orthorhombic CrFe2B4 [Immm] by r2SCAN -> mass per unit volume 6.24 g cm⁻³, E_compound − E_competing phases 10 meV per atom, atomization energy per atom 5.66 eV atom⁻¹, electronic density of states at the Fermi level N(E_F) 0.29 per eV per atom
tetragonal RbSnTe2 [I4/mcm] by r2SCAN -> mass per unit volume 5.07 g cm⁻³, E_compound − E_competing phases 37 meV per atom, atomization energy per atom 2.79 eV atom⁻¹, electronic density of states at the Fermi level N(E_F) 0.29 per eV per atom
monoclinic Ba3Ga3N5 [C2/c] by r2SCAN+rVV10 -> mass per unit volume 6.07 g cm⁻³, E_compound − E_competing phases 12 meV per atom, atomization energy per atom 4.38 eV atom⁻¹; vs experiment: density = 6.004 g/cm³ (monoclinic, calculated from X-ray cell)
cubic Rb2AgBiCl6 [Fm-3m] by optB86b-vdW -> mass per unit volume 3.81 g cm⁻³, E_compound − E_competing phases 32 meV per atom
cubic TlCu7Sb8F48 [Fm-3m] by r2SCAN -> mass per unit volume 3.79 g cm⁻³, E_compound − E_competing phases 86 meV per atom, atomization energy per atom 3.62 eV atom⁻¹
Fe5Al6 [Immm] by r2SCAN -> mass per unit volume 5.03 g cm⁻³, E_compound − E_competing phases 48 meV per atom, atomization energy per atom 4.29 eV atom⁻¹, electronic density of states at the Fermi level N(E_F) 0.40 per eV per atom
orthorhombic PbAl2O4 [Ama2] by r2SCAN -> mass per unit volume 5.42 g cm⁻³, E_compound − E_competing phases 6 meV per atom, atomization energy per atom 5.77 eV atom⁻¹; vs experiment: PbAl2O4 (P21): density = 5640 kg/m³, or 5.64 g/cm³
tetragonal Pd3Ag [I4/mmm] by r2SCAN -> mass per unit volume 11.47 g cm⁻³, E_compound − E_competing phases 14 meV per atom, atomization energy per atom 3.82 eV atom⁻¹, electronic density of states at the Fermi level N(E_F) 0.89 per eV per atom
tetragonal Gd5MgAl4 [P4/mmm] by r2SCAN -> mass per unit volume 6.15 g cm⁻³, E_compound − E_competing phases 60 meV per atom, atomization energy per atom 3.96 eV atom⁻¹, electronic density of states at the Fermi level N(E_F) 0.50 per eV per atom
Gd3CdAlS7 [P63] by r2SCAN -> mass per unit volume 5.32 g cm⁻³, E_compound − E_competing phases 46 meV per atom, atomization energy per atom 4.96 eV atom⁻¹
tetragonal PbY2O2 [I4/mmm] by PBEsol -> mass per unit volume 6.90 g cm⁻³, E_compound − E_competing phases -21 meV per atom, electronic density of states at the Fermi level N(E_F) 0.25 per eV per atom
monoclinic Pd5Ge [C2/m] by r2SCAN -> mass per unit volume 11.20 g cm⁻³, E_compound − E_competing phases -14 meV per atom, atomization energy per atom 4.37 eV atom⁻¹, electronic density of states at the Fermi level N(E_F) 0.48 per eV per atom
orthorhombic MgIn2O4 [Imma] by r2SCAN -> mass per unit volume 6.03 g cm⁻³, E_compound − E_competing phases 33 meV per atom, atomization energy per atom 4.68 eV atom⁻¹
MnPt15Se16 [Fmm2] by r2SCAN -> mass per unit volume 10.14 g cm⁻³, atomization energy per atom 4.43 eV atom⁻¹
trigonal Li3Cu2Zn4 [P-3m1] by r2SCAN+rVV10 -> mass per unit volume 5.89 g cm⁻³, E_compound − E_competing phases 4 meV per atom, atomization energy per atom 2.36 eV atom⁻¹, electronic density of states at the Fermi level N(E_F) 0.27 per eV per atom
ThRhAl [P-62m] by r2SCAN -> mass per unit volume 9.75 g cm⁻³, E_compound − E_competing phases -63 meV per atom, atomization energy per atom 5.93 eV atom⁻¹, electronic density of states at the Fermi level N(E_F) 0.55 per eV per atom